First-principles data

hydroxylated m-HfO2(-111) with 2.3 terminal OH, 2.3 bridging OH and 2.3 H2O per nm², surface O atom (bonded to 2 H and Hf; donating an H bond to F; 0.2 Å above the adsorbate-free surface's top heavy atom) beside reacted HF (split into F (on Hf) and H (on O)), adsorption density 0.76 nm⁻² by r2SCAN ΔSCF on r2SCAN+rVV10 geometries (remark: its lab check passed, but had no case like this; other products may be lower) -> core-level O 1s binding energy (from the vacuum level of the adsorbate-free surface, calibrated to one measured line) 538.57 eV, core-level O 1s binding-energy shift (relative to the substrate's own line) 3.83 eV, initial-state part of the O 1s shift (relative to the substrate's own line) 1.85 eV, final-state (screening) part of the O 1s shift (relative to the substrate's own line) 1.98 eV
α-cristobalite SiO2(101) with 4.9 single silanols per nm², surface O atom (bonded to Si, and to Ni of the adsorbate; accepting an H bond from O; level with the adsorbate-free surface's top heavy atom) beside the adsorbed product of the step O-H* + Ni(iPr-amd)2 → O-Ni(iPr-amd)* + HiPr-amd (iPr-amd = N,N'-diisopropylacetamidinato), coverage 0.61 per nm² by r2SCAN ΔSCF on r2SCAN+rVV10 geometries (remark: its lab check passed, but had no case like this; the product may have lower forms) -> core-level O 1s binding energy (from the vacuum level of the adsorbate-free surface, calibrated to one measured line) 536.22 eV, core-level O 1s binding-energy shift (relative to the substrate's own line) -1.75 eV, initial-state part of the O 1s shift (relative to the substrate's own line) -0.96 eV, final-state (screening) part of the O 1s shift (relative to the substrate's own line) -0.79 eV
clean (100) facet of the cubic polymorph of TaN (distorted structure), O atom (bonded to Ru, and to Ta of the surface; one of 4 alike) of intact adsorbed RuO4, adsorption density 0.65 nm⁻² by PBEsol ΔSCF on r2SCAN+rVV10 geometries (remark: its lab check passed, but had no case like this; the thin slab distorts; the surface is metastable, as it has a lower form; partly dissociated, with a bond stretched by over 18%; may be in another magnetic state; the slab is probably too thin, so it may be 0.4 eV off; a bond of the surface opens) -> core-level O 1s binding energy (from the Fermi level, calibrated to one measured line) 530.30 eV
bare AlN (10-10) substrate, O atom (in C6O5W; bonded to C, and to Al of the surface; O-C 1.28 Å, O-surface Al 1.90 Å) of reacted W(CO)6 (split into C6O5W (on Al and N) and O (on Al)), adsorption density 1.08 nm⁻² by HSE06 ΔSCF on r2SCAN+rVV10 geometries (remark: its lab check passed, but had no case like this; other products may be lower) -> core-level O 1s binding energy (from the vacuum level of the adsorbate-free surface, calibrated to one measured line) 536.87 eV
(0001) face of ruthenium with 25% of its hcp hollows filled by oxygen in a 2×2 superstructure, O atom (in C13H17HfO; bonded to C and Hf) of reacted Hf(MeCp)2Me(OMe) (split into C13H17HfO (on O) and CH3 (on Ru)), adsorption density 0.57 nm⁻² by PBEsol ΔSCF on r2SCAN+rVV10 geometries (remark: its lab check passed, but had no case like this; other products may be lower) -> core-level O 1s binding energy (from the Fermi level, calibrated to one measured line) 531.02 eV